DFT results

crystal & space group & theory & elastic constant C44 [GPa] & Poisson's ratio (Hill average) & longitudinal speed of sound in a polycrystal [km/s] & transverse speed of sound in a polycrystal [km/s] & elastic Debye temperature [K] \\
\hline
Nb2VCN2 & P-3m1 & SevenNet-0 (machine-learned potential) & 94.07 & 0.383 & 7.429 & 3.234 & 496.4 \\